1. Al3As2GaPSb (space group P1): GGA-PBEsol formation energy per atom -0.33 eV per atom
2. MoNi2Si3 (space group Pmc21): vdW-DF2 DOS near E_F (about ±0.4 eV) 0.335 states/eV per atom